Calculated properties

A neutral Al-on-Hf antisite in HfCu2Al in P6_3/mmc, No. 194 (simulation box of 32 atoms) was studied in r²SCAN, where its DOS near EF (about ±0.4 eV) equals 0.357 states/eV per atom. Ag5RhCo6Al4 in Fmm2, No. 42 was studied in HSEsol, where its DOS near EF (about ±0.4 eV) equals 0.283 states/eV per atom, its spin polarization P close to the Fermi level equals -4.90 % and its largest local magnetic moment (spin contribution) equals 2.108 Bohr magnetons. A Te dopant on a P site in TiNi4P2 in P4_2/mnm, No. 136 (1 of 8 replaced) was studied in HSE12s, where its DOS near EF (about ±0.4 eV) equals 0.513 states/eV per atom. Within BEEF-vdW, VTe2 in P-3m1, No. 164 is found to have a DOS near EF (about ±0.4 eV) of 0.849 states/eV per atom, a spin polarization P close to the Fermi level of 67.55 % and a largest local magnetic moment (spin contribution) of 1.410 Bohr magnetons. A neutral missing Hf atom (site 1 of 3) in Hf3Zr4CN6 in P1, No. 1 (simulation box of 28 atoms) was studied in GGA-PBEsol, where its DOS near EF (about ±0.4 eV) equals 0.249 states/eV per atom. In substituting for Zn in Ca2Mg3Zn in R-3m (1 in 4) was studied in LDA, where its DOS near EF (about ±0.4 eV) equals 0.644 states/eV per atom. UReB3 in P6_3/mmc, No. 194 was studied in HSE, where its DOS near EF (about ±0.4 eV) equals 0.359 states/eV per atom. Within SOGGA, a neutral Au-on-La antisite (site 1 of 3) in La5Rh2Au in Fmmm, No. 69 (simulation box of 32 atoms) is found to have a DOS near EF (about ±0.4 eV) of 0.979 states/eV per atom. Within r²SCAN, a neutral Cu-on-Co antisite in CoCuAl in P2_1/m, No. 11 (simulation box of 24 atoms) is found to have a DOS near EF (about ±0.4 eV) of 0.441 states/eV per atom, a spin polarization P close to the Fermi level of -43.99 %, a total spin moment per cell of 11.53 Bohr magnetons and a largest local magnetic moment (spin contribution) of 1.810 Bohr magnetons. Within vdW-DF, Pt3CuAl8 in C2/m is found to have a DOS near EF (about ±0.4 eV) of 0.367 states/eV per atom. Within r²SCAN, a Ge dopant on a P site (site 4 of 8) in Ta3Nb5P8 in Cm, No. 8 (1 of 16 replaced) is found to have a DOS near EF (about ±0.4 eV) of 0.305 states/eV per atom. Within GGA-PBEsol, a Ru dopant on a Mn site in Ba2CaMnO6 in Fm-3m, No. 225 (1 of 4 replaced) is found to have a DOS near EF (about ±0.4 eV) of 0.564 states/eV per atom, a spin polarization P close to the Fermi level of 51.55 %, a total spin moment per cell of 4.976 Bohr magnetons and a largest local magnetic moment (spin contribution) of 1.440 Bohr magnetons. A Bi dopant on a Cu site (site 1 of 2) in BaCu3O4 in Cmmm, No. 65 (16.7% Bi substitution) was studied in vdW-DF-C09, where its DOS near EF (about ±0.4 eV) equals 0.369 states/eV per atom, its spin polarization P close to the Fermi level equals -0.80 %, its total spin moment per cell equals 0.130 Bohr magnetons and its largest local magnetic moment (spin contribution) equals 0.022 Bohr magnetons. Within rev-vdW-DF2, neutral interstitial Ba in BaPtPdIn2 in P4/nmm, No. 129 (simulation box of 30 atoms) is found to have a DOS near EF (about ±0.4 eV) of 0.525 states/eV per atom. HfZr5P6 in C2/m, No. 12 was studied in GGA-PBEsol, where its DOS near EF (about ±0.4 eV) equals 0.497 states/eV per atom. Within r²SCAN, Ti3Zn3N in Fd-3m, No. 227 is found to have a DOS near EF (about ±0.4 eV) of 0.683 states/eV per atom.